[r²SCAN+rVV10] polar o-phase (Pca21) Hf0.5Zr0.5O2 (001) film with 4 layers of metal ions and vacuum on both sides, P along c, Hf and Zr ordered on alternate planes, 1×2 in-plane supercell, transfer of 1 O²⁻ per 53 Å² from the negative side to the positive side (remark: not checked against measurements; it may have no barrier to the lower form; only metastable): diagonal component of the surface stress tensor along the 5.04 Å cell edge (tension positive) = 0.24 N/m, surface stress in the in-plane direction orthogonal to the 5.04 Å edge of the surface cell (positive values tensile) = 0.77 N/m, magnitude of the surface stress f_xy (x along the 5.04 Å cell edge) = 1.82 N/m